Calculated properties

We ran r2SCAN+rVV10 on a surface Hf atom (bonded to 5 F and 3 O; 2.0 Å below the adsorbate-free surface's top heavy atom) beside intact adsorbed acetylacetone (enol) on HfO<sub>2</sub>(-111) (monoclinic, fluorinated, F coverage 18.3 nm⁻²) (surface coverage 0.76 nm⁻²) (remark: the surface is metastable, as it has a lower form; a bond of the surface opens) and found that its shortest Hf–F bond length is 1.93 angstrom, its longest Hf-F bond distance is 2.58 angstrom, its shortest Hf–O bond length is 2.01 angstrom and its longest Hf-O bond distance is 2.12 angstrom.
We ran r2SCAN+rVV10 on a Hf atom (bonded to 4 F, and to 2 N of the surface) of intact adsorbed HfF4 on non-crystalline Si<sub>3</sub>N<sub>4</sub> functionalized with NH<sub>2</sub> at 4.3 groups/nm² and NH at 4.3 groups/nm² (surface coverage 0.86 nm⁻²) (remark: one small patch, and a learned potential made the glass; the surface is metastable, as it has a lower form) and found that its shortest Hf–F bond length is 1.91 angstrom, its longest Hf-F bond distance is 1.98 angstrom, its shortest Hf–N bond length to the surface is 2.37 angstrom, its max. Hf-N bond length (adsorbate-substrate) is 2.45 angstrom and its Δz above the uppermost heavy atom of the adsorbate-free surface is 0.9 angstrom.